DFT results

formula, system, functional, remark, ΔWF upon coating [eV]
adsorbate-free Ru(0001) surface, "ordered monolayer of the alcohol C12H26O (R-OH → RO* + ½ H2, R = dodecyl), packing density 3.97 molecules/nm², 1 per supercell", r2SCAN+rVV10 on rev-vdW-DF2 geometries, this kind of calculation missed its lab check; such changes were mostly too negative, -2.02